WMoO6 (tungsten molybdenum oxide) (P4cc) (-2% (110) biaxial strain) was studied in revPBE, where its calculated Eg^dir equals 0.831 eV.
barium orthogermanate (Ba2GeO4) (Pnma) (at the lattice parameters of Ba2SiO4) was studied in vdW-DF-cx, where its calculated Eg^dir equals 4.625 eV.
InGa2AlAs4 (indium gallium aluminum arsenide) (Pm) (under uniaxial strain of +1.6% in the [010] direction) was studied in DFT-PBEsol, where its calculated Eg^dir equals 0.420 eV.
A 2D sheet of Hf2Zr2Se3S5 (-1.5% in-plane biaxial strain) was studied in DFT-PBE, where its calculated Eg^dir equals 0.592 eV.
In3GaSe2S2 (P3m1) (-1.5% (0001) biaxial strain) was studied in HSE06@PBE, where its calculated Eg^dir equals 1.550 eV.
Within HSE06@PBE, Y3Si6N11 (P4bm) (-1.5% (001) biaxial strain) is found to have a calculated Eg^dir of 4.473 eV.
Within HSE06@PBE, HgZn5S6 (mercury zinc sulfide) (Pm) is found to have a calculated Eg^dir of 2.419 eV.
WMo2S4Se2 (P3m1) was studied in PBE0@PBE, where its calculated Eg^dir equals 2.308 eV.